1. Cu [Fm-3m], pair of substitutional fluorine (replacing copper) and interstitial nitrogen atoms, 108-atom host supercell: r2SCAN d(F–N) in the lowest-energy structure found 2.62 Å